According to PBEsol, a neutral C vacancy defect (Vac(C)) (site 4 of 4) in monoclinic HfTi₅C₃ (C2/m) (36-atom supercell, elemental reference states) has a formation energy of 2.60 eV.

At the rev-vdW-DF2 level, a neutral Pb self-interstitial (Pbᵢ) in trigonal SrPbTeO₆ (P312) (27-atom supercell, elemental reference states) (remark: doubtful: it includes the strain energy of another functional's geometry) shows a formation energy of 0.86 eV.

At the vdW-DF-cx level, a neutral Sn antisite on the Pb site (Sn(Pb)) (site 1 of 2) in orthorhombic SnPbS₂ (Pmmm) (24-atom supercell, elemental reference states) (remark: doubtful: it includes the strain energy of another functional's geometry) shows a formation energy of 0.20 eV.

According to HSE06, a neutral Ti-on-Al antisite in TiRu3Al2 (P4/mmm) (24-atom cell, from the pure elements) (remark: doubtful: it includes the strain energy of another functional's geometry) has a formation energy of -0.73 eV.

According to WC, a neutral Sn self-interstitial (Snᵢ) in orthorhombic NiAu₄Cu₃Sn₄ (Pmmm) (24-atom supercell, elemental reference states) (remark: doubtful: it includes the strain energy of another functional's geometry) has a formation energy of 2.29 eV.

According to rev-vdW-DF2, a neutral Ni antisite on the Y site (Ni(Y)) in orthorhombic YNiGa (Pnma) (24-atom supercell, elemental reference states) (remark: doubtful: it includes the strain energy of another functional's geometry) has a formation energy of 2.35 eV.

At the MACE-MPA-0 (machine-learned potential) level, a neutral Ca antisite on the Mg site (Ca(Mg)) (site 4 of 5) in tetragonal CaMg₁₄Zr (P4/mmm) (32-atom supercell, elemental reference states) shows a formation energy of 0.27 eV.

According to HSE06, a neutral Ga antisite on the W site (Ga(W)) in tetragonal WCo₂Ga (P4/mmm) (32-atom supercell, elemental reference states) (remark: doubtful: it includes the strain energy of another functional's geometry) has a formation energy of 0.21 eV.